| Formula | Symmetry | Theory | B0 [GPa] |
|---|---|---|---|
| YAgS2 | P3m1 | r²SCAN | 66 |